Simulation summary

Calculations on Pb5SSe3Te [I4mm] with PET-OMAD-S (machine-learned potential) yield a volume of 29.0 A^3/atom. With SCAN, we obtain for ReAlSn [I4mm] a volume of 16.1 A^3/atom.